First-principles data

With r2SCAN meta-GGA, we obtain for CaRe2O8 (space group P-3) (remark: without LO-TO splitting) a maximum zone-center phonon frequency (no LO-TO splitting) of 1027 1/cm. Calculations on ordered Hf0.5Zr0.5O2 (space group P-4m2) with r2SCAN meta-GGA yield a mass density of 8.31 g/cm3 and a formation energy with respect to competing phases of 40 meV atom⁻¹. Calculations on the (102) surface of stannite Cu2HgSiTe4 (space group I-42m) with r2SCAN+rVV10 yield a surface energy of 0.48 J m⁻². With Boltzmann equation in r2SCAN+U, we obtain for Sr2WO5 (space group P2_12_12_1) (temperature: 300) an isotropically averaged lattice contribution to the thermal conductivity at 300 K (DFT+U, r2SCAN functional) of 1.09 W/m·K, a lattice thermal conductivity along the least conductive direction at 300 K (BTE, r2SCAN+U) of 0.85 W/m·K, a κ_lat anisotropy ratio (max/min) at 300 K from BTE calculations using r2SCAN with a Hubbard U correction of 1.73, a mode-averaged phonon linewidth normalized by frequency at 300 K in r2SCAN with a Hubbard U correction of 6.7 % and a wave-like tunneling fraction of the lattice thermal conductivity at 300 K from the Boltzmann transport equation with r2SCAN+U of 54.78 %. Calculations on Sr2TiWO6 (space group Fm-3m) with r2SCAN meta-GGA yield a bulk modulus K of 194 GPa. Calculations on Hg4BeTe5 (space group I-4) with HSE06 hybrid DFT yield a calculated electronic band gap of 0.69 eV. With r2SCAN+rVV10, we obtain for ε-Bi2O3 (space group Pccn) an enthalpy of formation of -1.33 eV per atom. Experimentally, Bi2O3 (P21/c) has a formation enthalpy of -137.1 kcal/mol (291 K). With Meep, on r2SCAN with the gap of HSE06, we obtain for Pt2ThSe4 (space group P4/mnc) a WGP ER (λ = 248 nm) of 33.4 dB and a wire-grid transmission for the passed polarisation at 248 nm of 44 %. With r2SCAN meta-GGA, we obtain for In2ON (space group P4/mmm) an enthalpy of formation of -0.42 eV per atom. With r2SCAN meta-GGA, we obtain for DyFe3Te4 (space group C2/m) (remark: 4f moments left out) a net spin moment of 0.00 μ_B/atom. Calculations on Sr2Sn (space group Pnma) with r2SCAN meta-GGA yield a bulk modulus K of 27 GPa. With r2SCAN meta-GGA, we obtain for WO3 (space group P63/mcm) a high-frequency dielectric constant ε_∞ of 5.04, a lowest optical phonon frequency at Γ of -146 1/cm and a highest zone-centre vibrational frequency including the LO shift of 1057 1/cm. In experiments on WO3 (P21/c), the electronic permittivity is 5 (300 K).